| Crystal | Symmetry | System | Method | Remark | Result |
|---|---|---|---|---|---|
| La$_{2}$W$_{2}$O$_{9}$ | P2$_{1}$/c, no. 14 | - | r²SCAN | - | net magnetization 0.00 μ_B/atom |
| CuAl$_{3}$O$_{6}$ | C2, no. 5 | - | r²SCAN+U | - | calculated lowest direct bandgap 1.45 eV |
| BeCdGe$_{2}$P$_{4}$ | I$\bar{4}$, no. 82 | - | HSE06 | - | net magnetization 0.00 μ_B/atom |
| MnTi$_{7}$O$_{16}$ | Pmm2, no. 25 | - | r²SCAN | - | enthalpy of formation -3.15 eV atom⁻¹ |
| Cs$_{2}$RbAl$_{2}$AsSe$_{3}$ | P2$_{1}$2$_{1}$2$_{1}$, no. 19 | - | G₀W₀@r²SCAN | - | calculated G0W0 band gap 3.17 eV |
| Ti$_{2}$TaMnCo$_{4}$ | P4/mmm, no. 123 | - | r²SCAN | - | average energy of a set of vacancies 2.06 eV |
| perovskite bismuth indate | Pna2$_{1}$, no. 33 | - | r²SCAN | - | net magnetization 0.00 μ_B/atom |
| Ca8Cu2O9 | C2/m | - | r²SCAN | - | V/N 13.7 Å^3/atom |
| ordered Mg$_{0.2}$Hg$_{0.8}$Se$_{0.1}$S$_{0.9}$ | P$\bar{4}$m2, no. 115 | - | r²SCAN+rVV10 | - | net magnetization 0.00 μ_B/atom |
| Cd9In14GeS32 | R3m | (01-12) surface | r²SCAN | - | surface energy 0.47 J/m^2 |
| Lu$_{2}$NiGe$_{6}$ | C2/m, no. 12 | - | r²SCAN | - | enthalpy of formation -0.52 eV atom⁻¹ |
| LiCuP2O6 | C2/c | - | derived from HSE06, and from the study of self-trapping (r²SCAN, with the carrier's self-interaction removed), with any spin-orbit correction | - | calculated bandgap with any SOC correction, minus the depth of the hole polaron level 1.69 eV |
| Sr$_{3}$YbO$_{4}$ | Pm$\bar{3}$m, no. 221 | - | r²SCAN | - | modulus of rigidity 66 GPa; elastic modulus 162 GPa |
| AgGa$_{2}$O$_{3}$(OH) | Pmn2$_{1}$, no. 31 | - | r²SCAN | - | net magnetization 0.00 μ_B/atom |
| Co$_{16}$Si$_{15}$P | R3, no. 146 | - | r²SCAN | - | net magnetization 0.00 μ_B/atom |
| Sr2LaIn4B4N4 | P-6m2 | - | r²SCAN | - | calculated bandgap energy 0.00 eV |
| Hf$_{2}$W$_{3}$Al | P6$_{3}$/mmc, no. 194 | (10$\bar{1}$3) facet | r²SCAN | - | surface energy 2.72 J/m^2 |
| HgMn$_{4}$In$_{2}$Te$_{4}$O$_{24}$ | P$\bar{1}$, no. 2 | - | r²SCAN+U | - | bulk modulus K 108 GPa |
| KZr$_{2}$Se$_{4}$ | P2$_{1}$/m, no. 11 | - | r²SCAN+rVV10 | - | bulk modulus K 35 GPa |
| Al3TaMo4O20 | P-1 | - | r²SCAN+U | - | density 4.07 g/cm³; decomposition energy (negative if stable) 139 meV atom⁻¹ |
| Mn$_{15}$FeV$_{4}$N$_{20}$ | P$\bar{4}$, no. 81 | - | r²SCAN | - | enthalpy of formation -0.67 eV atom⁻¹ |
| KSc$_{3}$O$_{5}$ | Pnma, no. 62 | - | r²SCAN | - | V/N 13.8 Å^3/atom |
| CsAuO | I4/mmm, no. 139 | - | r²SCAN | - | net magnetization 0.00 μ_B/atom |
| GaRuO$_{4}$ | P2$_{1}$/c, no. 14 | - | r²SCAN+rVV10 | - | density 6.34 g/cm³; decomposition energy (negative if stable) 3 meV atom⁻¹; cohesive energy per atom 5.04 eV atom⁻¹ |
| BeIn$_{2}$O$_{4}$ | Pnma, no. 62 | - | HSE06 | - | calculated bandgap energy 3.57 eV |
| Bi5As11O23 | P1 | - | r²SCAN | - | bulk modulus K 21 GPa |
| CuBe$_{7}$Zn$_{4}$ | P$\bar{3}$m1, no. 164 | - | r²SCAN | - | density 5.28 g/cm³; decomposition energy (negative if stable) 48 meV atom⁻¹; cohesive energy per atom 3.03 eV atom⁻¹; N(E$_{F}$) 0.18 per eV per atom |
| ThCoNiGa2 | P4/nmm | - | r²SCAN | - | modulus of rigidity 41 GPa; elastic modulus 110 GPa |
| K$_{2}$MgP$_{2}$S$_{6}$ | P2$_{1}$/c, no. 14 | - | r²SCAN+rVV10 | - | V/N 24.3 Å^3/atom |
| YMnB$_{2}$ | Pnma, no. 62 | - | r²SCAN | - | modulus of rigidity 112 GPa; elastic modulus 256 GPa |
| Cr$_{5}$O$_{12}$ | Ia$\bar{3}$d, no. 230 | - | r²SCAN+U | - | bulk modulus K 65 GPa |
| MnTi$_{3}$O$_{8}$ | C2/m, no. 12 | - | HSE06 | the magnetic order is undecided | maximum local magnetic moment 2.63 Bohr magnetons; volume magnetization μ$_{0M}$ 0.24 T; min(E$_{non}$-FM) − E$_{FM}$ 0.0 meV per magnetic atom |